trigonal W2InLuO8 [P-3m1] by PET-MAD-S 1.6 (machine-learned potential) (remark: without LO-TO splitting) => top zone-centre optical mode 965 1/cm
AgHS [Aem2] by HSE06+D3 (remark: without LO-TO splitting) => top zone-centre optical mode 2565 1/cm
Ta10MoW [C2/m] by PET-MAD-S 1.6 (machine-learned potential) (remark: without LO-TO splitting) => top zone-centre optical mode 184 1/cm
CuAgAl2Se2Te2 [P1] by r²SCAN (remark: without LO-TO splitting) => top zone-centre optical mode 351 1/cm